Simulation summary

Task: estimate the DFT (PBE) result for YBa2Cu3O7 (Pmmm).
Answer: density of states within about 0.4 eV of the Fermi level 0.332 states/eV per atom

Task: estimate the DFT (PBE) result for trigonal ordered Ta₀.₅Nb₀.₅C (P-3m1).
Answer: density of states within about 0.4 eV of the Fermi level 0.404 states/eV per atom

Task: estimate the GFN1-xTB (tight binding) result for a substitutional Sb impurity at the S site in hexagonal NbS₂Se₂W (P-6m2) (1 in every 8 substituted) (remark: doubtful: it relaxed to a cell whose proportions differ from the given one's by over 8%).
Answer: density of states within about 0.4 eV of the Fermi level 0.456 states/eV per atom

Task: estimate the optB88-vdW result for monoclinic ordered TiSi₀.₅Ge₀.₅ (Pm).
Answer: density of states within about 0.4 eV of the Fermi level 0.571 states/eV per atom

Task: estimate the r2SCAN meta-GGA result for a substitutional Nb impurity at the Ta site in orthorhombic Al₂TaTi (Pmmm) (1 in every 8 substituted).
Answer: density of states within about 0.4 eV of the Fermi level 0.579 states/eV per atom

Task: estimate the rev-vdW-DF2 result for a substitutional As impurity at the Se site (site 1 of 4) in orthorhombic MoReSe₈W₂ (Pmm2) (1 in every 16 substituted).
Answer: density of states within about 0.4 eV of the Fermi level 0.348 states/eV per atom

Q: What does LAK give for a substitutional Co impurity at the Ir site in rhombohedral IrRu₅ (R32) (1 in every 4 substituted)?
A: The density of states within about 0.4 eV of the Fermi level is 0.843 states/eV per atom.

Q: What does DFT (PBE) give for Zr substituting for W (next to 4 Ge and 6 Si) in WSiGe (Pmmn) (12.5% Zr)?
A: The density of states within about 0.4 eV of the Fermi level is 0.265 states/eV per atom.

Task: estimate the DFT (PBE) result for a substitutional Mo impurity at the W site in orthorhombic C₄Ta₂WZr (Cmmm) (1 in every 4 substituted).
Answer: density of states within about 0.4 eV of the Fermi level 0.317 states/eV per atom

Task: estimate the DFT (PBEsol) result for B2 AlIr (Pm-3m) (remark: doubtful).
Answer: density of states within about 0.4 eV of the Fermi level 0.256 states/eV per atom

Q: What does DFT (PBE) give for Fe substituting for Al in IrAl2 (P4/mmm) (1 in 16)?
A: The density of states within about 0.4 eV of the Fermi level is 0.368 states/eV per atom, the spin polarisation near the Fermi level is -12.99 %, the net spin moment of the cell is 2.842 μB and the largest spin moment on one atom is 2.739 μB.

Task: estimate the DFT (PBE) result for orthorhombic HfN₃Zr₂ (Immm).
Answer: density of states within about 0.4 eV of the Fermi level 0.324 states/eV per atom

Q: What does PBE+D3(BJ) give for monoclinic NbS₃SeW (Cm)?
A: The density of states within about 0.4 eV of the Fermi level is 0.417 states/eV per atom and the energy of mixing from NbWS4 and NbWSe4 in the Pm structure is -2.581 meV/atom.

Task: estimate the DFT (PBE) result for a neutral In-site vacancy in rhombohedral ordered In₀.₅Ga₀.₅P₀.₅Sb₀.₅ (R3m) (supercell size: 28 atoms).
Answer: density of states within about 0.4 eV of the Fermi level 0.226 states/eV per atom

Q: What does DFT (PBE) give for B2 RuSc (remark: doubtful)?
A: The density of states within about 0.4 eV of the Fermi level is 0.838 states/eV per atom.

Q: What does r2SCAN meta-GGA give for rhombohedral Al₃AuHf₂ (R-3m)?
A: The density of states within about 0.4 eV of the Fermi level is 0.574 states/eV per atom.